Computed values

Calculations on C$_{18}$H$_{24}$N$_4$O$_8$S$_2$ in P$\bar{1}$, #2 with r²SCAN+rVV10 yield a first-neighbor distance r(H–O) of 0.98 Å, a first-neighbor distance r(H–N) of 1.02 Å, a first-neighbor distance r(C–H) of 1.08 Å, a first-neighbor distance r(C–N) of 1.34 Å, a nearest-neighbour C–C distance of 1.36 Å and a first-neighbor distance r(O–S) of 1.46 Å.
Calculations on CuInI$_2$Br$_2$ in P1, #1 with r²SCAN+rVV10 yield a first-neighbor distance r(Cu–Br) of 2.46 Å, a first-neighbor distance r(In–Br) of 2.56 Å and a first-neighbor distance r(Cu–I) of 2.57 Å.
Calculations on Sc$_4$Ti$_2$Si$_3$C$_3$ in C2/c, #15 with r²SCAN yield a first-neighbor distance r(Ti–C) of 2.09 Å, a first-neighbor distance r(Sc–C) of 2.29 Å and a nearest-neighbour Si–Si distance of 2.49 Å.
With r²SCAN+rVV10, we obtain for C$_{14}$H$_{16}$CdN$_{10}$O$_8$ in P$\bar{1}$, #2 a first-neighbor distance r(Cd–O) of 2.30 Å.
Calculations on Pb3Cd3(BO3)4 in P63/m with r²SCAN yield a first-neighbor distance r(B–O) of 1.36 Å, a first-neighbor distance r(Cd–O) of 2.22 Å and a first-neighbor distance r(Pb–O) of 2.30 Å.
Calculations on VRhB$_3$ in Cmcm, #63 with r²SCAN yield a nearest-neighbour B–B distance of 1.72 Å, a first-neighbor distance r(Rh–B) of 2.15 Å and a first-neighbor distance r(V–B) of 2.31 Å.
Calculations on CaSc2Pd9 in P4/mmm with r²SCAN yield a first-neighbor distance r(Sc–Pd) of 2.77 Å, a nearest-neighbour Pd–Pd distance of 2.79 Å and a first-neighbor distance r(Ca–Pd) of 2.84 Å.
With r²SCAN+rVV10, we obtain for C7H20ClO2PSi2 in P-1 a first-neighbor distance r(H–O) of 1.03 Å, a first-neighbor distance r(H–C) of 1.09 Å, a first-neighbor distance r(P–O) of 1.49 Å, a first-neighbor distance r(Si–C) of 1.87 Å and a first-neighbor distance r(P–Cl) of 2.05 Å.
Calculations on Cs2Mo15S19 in R-3c with r²SCAN yield a first-neighbor distance r(Mo–S) of 2.40 Å and a first-neighbor distance r(Cs–S) of 3.33 Å.
Calculations on K$_3$Ag$_2$NpCl$_9$ in P$\bar{3}$m1, #164 with r²SCAN+U yield a first-neighbor distance r(Ag–Cl) of 2.62 Å, a first-neighbor distance r(Np–Cl) of 2.62 Å and a first-neighbor distance r(K–Cl) of 3.14 Å.
Calculations on Ce4O4S3 in Pbam with r²SCAN yield a first-neighbor distance r(Ce–O) of 2.19 Å and a first-neighbor distance r(Ce–S) of 2.84 Å.
Calculations on Ba$_2$Pd$_2$Au$_{15}$ in R$\bar{3}$m, #166 with r²SCAN yield a nearest-neighbour Pd–Pd distance of 2.73 Å, a nearest-neighbour Au–Au distance of 2.76 Å and a first-neighbor distance r(Ba–Pd) of 3.33 Å.
Calculations on Ni$_3$Pd$_{12}$Zn in P4/mmm, #123 with r²SCAN yield a first-neighbor distance r(Ni–Pd) of 2.69 Å, a nearest-neighbour Pd–Pd distance of 2.70 Å and a first-neighbor distance r(Pd–Zn) of 2.71 Å.
Calculations on Mg$_2$FeRh$_4$Ge in P4/mmm, #123 with r²SCAN yield a first-neighbor distance r(Mg–Rh) of 2.61 Å, a first-neighbor distance r(Rh–Ge) of 2.61 Å and a first-neighbor distance r(Fe–Rh) of 2.63 Å.
Calculations on LaPdAl$_2$ in Cmcm, #63 with r²SCAN yield a first-neighbor distance r(Pd–Al) of 2.51 Å and a first-neighbor distance r(La–Al) of 3.35 Å.
Calculations on Sc$_2$IrGa$_8$ in P4/mmm, #123 with r²SCAN yield a first-neighbor distance r(Ir–Ga) of 2.51 Å, a nearest-neighbour Ga–Ga distance of 2.79 Å and a first-neighbor distance r(Sc–Ga) of 2.86 Å.
Calculations on Na$_2$ScReO$_6$ in R$\bar{3}$, #148 with r²SCAN yield a first-neighbor distance r(Re–O) of 1.87 Å, a first-neighbor distance r(Sc–O) of 2.08 Å and a first-neighbor distance r(Na–O) of 2.37 Å.
Calculations on Ca(AsF3)(AsF6)2 in P212121 with r²SCAN yield a first-neighbor distance r(As–F) of 1.70 Å and a first-neighbor distance r(Ca–F) of 2.30 Å.
Calculations on VMoB$_2$ in Amm2, #38 with r²SCAN yield a nearest-neighbour B–B distance of 1.82 Å, a first-neighbor distance r(V–B) of 2.26 Å and a first-neighbor distance r(Mo–B) of 2.29 Å.
Calculations on LaScPd$_2$ in P4/mmm, #123 with r²SCAN yield a first-neighbor distance r(Sc–Pd) of 2.83 Å and a first-neighbor distance r(La–Pd) of 3.21 Å.
Calculations on Cs2La4Cu4S9 in C2/m with r²SCAN+rVV10 yield a first-neighbor distance r(Cu–S) of 2.28 Å, a first-neighbor distance r(La–S) of 2.83 Å and a first-neighbor distance r(Cs–S) of 3.40 Å.
Calculations on Rb$_2$TiCl$_4$ in I4/mmm, #139 with r²SCAN+U+rVV10 yield a first-neighbor distance r(Ti–Cl) of 2.52 Å and a first-neighbor distance r(Rb–Cl) of 3.22 Å.
With r²SCAN, we obtain for CrMnRu$_4$ in Amm2, #38 a first-neighbor distance r(Mn–Ru) of 2.61 Å, a first-neighbor distance r(Cr–Ru) of 2.62 Å and a nearest-neighbour Ru–Ru distance of 2.62 Å.
With r²SCAN, we obtain for barium difluoride in P$\bar{6}$2m, #189 a first-neighbor distance r(Ba–F) of 2.57 Å.